{"formula": "monoclinic hafnia", "sg": "P21/c", "case": "Co_Hf defect, total spin moment of 5 μB in the 0 charge state and 4 μB in the -1 charge state", "xc": "HISS", "remark": "the same atoms are lower as another defect; such barriers missed their lab check, and real ones can be far lower", "Marcus activation energy for electron capture by the defect in charge state 0 [eV]": 2.46}
{"formula": "diamond cubic Si", "sg": "Fd-3m", "case": "Sn on Si's site next to interstitial H, net spin 0 μB at charge +1 and 1 μB at charge 0, in a metastable form at charge 0", "xc": "DFT-HSE06", "remark": "one charge is never the lowest (negative U); such barriers missed their lab check, and real ones can be far lower", "Marcus activation energy for electron capture by the defect in charge state +1 [eV]": 0.00}